Crystal & Symmetry & System & Method & Formation enthalpy [eV atom⁻¹] & lab value \\
\hline
AgBi3S5 & C2/m & - & DFT-LDA & -0.3 & formation enthalpy = -323.4 kJ/mol (298 K, EMF) \\
tetragonal Fe2SiO5 & I4_1/amd, tetragonal & - & r2SCAN+U & -2.2 & - \\
tetragonal CoCdCs2O4 & I-4, tetragonal & - & r2SCAN meta-GGA & -1.3 & - \\
Mg3Mn2TiO6 & C2 & - & r2SCAN+U & -2.6 & - \\
hexagonal Be2Pt & P6_222, hexagonal & - & r2SCAN meta-GGA & -0.6 & - \\
tetragonal CoF3 & I4_1/a, tetragonal & - & r2SCAN+U & -2.1 & CoF3 (R-3c): formation enthalpy = -185 kcal/mol (298 K) \\
tetragonal PdCo2F6 & P4_2/mnm, tetragonal & - & r2SCAN+U & -2.0 & - \\
tetragonal Zn4CsSbP2 & P4/mmm, tetragonal & - & r2SCAN meta-GGA & -0.3 & - \\
tetragonal TlBr & I4_1md, tetragonal & - & vdW-DF-cx & -0.8 & TlBr (Pm-3m): formation enthalpy = -41.4 kcal/mol, or -0.898 eV/atom (single crystal, 298 K) \\
cubic Ga3Pt3Ge4 & Im-3m, cubic & no spin & r2SCAN+rVV10 & -0.4 & - \\
ScNi4P2 & P42/mnm & - & r2SCAN meta-GGA & -0.9 & - \\
orthorhombic Li2SiF6 & P2_12_12, orthorhombic & - & DFT (PBE) & -3.1 & Li2SiF6 (P321): formation enthalpy = -704.4 kcal/mol (298 K) \\